Computed values

Sn segregated to the Σ3(110) twist grain boundary of bcc Mo, one solute atom per 0.84 nm² by GGA-PBEsol (remark: the same calculation in r2SCAN missed its lab check) => E_seg,min (from a bulk Mo substitutional site, negative if bound) -0.12 eV
Re segregated to the coincidence interface between Mo(110) and TiN(001), one solute atom per 0.84 nm², matched at 12:10 surface cells, rotated by 26.2°, TiN strained by -1.9% and -4.1% by GGA-PBEsol (remark: not checked against measurements; an idealized interface, with no sites tried inside the TiN) => E_seg,min (from a bulk Mo substitutional site, negative if bound) -0.24 eV
P segregant at the O-terminated Mo(110)/SiO2(0001) coincidence interface (SiO2 as α-quartz), one solute atom per 1.19 nm², matched at 17:6 surface cells, rotated by 4.7°, SiO2 strained by -0.9% and -4.3% by GGA-PBEsol (remark: not checked against measurements; an idealized interface, with no sites tried inside the SiO2; the partner has distorted) => E_seg,min (from a bulk Mo substitutional site, negative if bound) -1.47 eV
In at the Mo/α-Al2O3 coincidence phase boundary, (110) plane of Mo against the Al-terminated (0001) plane of α-Al2O3, substituting on the most open Mo site, one solute atom per 0.77 nm², matched at 11:4 surface cells, rotated by 7.1°, Al2O3 strained by 2.4% and -3.9% by r²SCAN (remark: not checked against measurements; an idealized interface, with no sites tried inside the Al2O3; the cell's two interfaces act on each other across the thin layer) => E_seg relative to a substitutional site in bulk Mo (negative if bound) -0.96 eV
Mo(110)/BCC Ta(110) coincidence interface doped with Re, substituting on the most compressed Mo site, one solute atom per 0.63 nm², matched at 9:8 surface cells, rotated by 19.5°, Ta strained by 1.1% and 1.1% by r²SCAN (remark: not checked against measurements; an idealized interface, with no sites tried inside the Ta; an atom of the conductor has entered the other material) => E_seg relative to a substitutional site in bulk Mo (negative if bound) -0.06 eV
interfacial W in the Mo(110)/Ta-TaN(0001) coincidence interface (Ta-terminated TaN, WC structure type), substituting on the most compressed Mo site, one solute atom per 1.05 nm², matched at 15:14 surface cells, rotated by 0.4°, TaN strained by 1.4% and -0.7% by r²SCAN (remark: not checked against measurements; an idealized interface, with no sites tried inside the TaN) => E_seg relative to a substitutional site in bulk Mo (negative if bound) 0.00 eV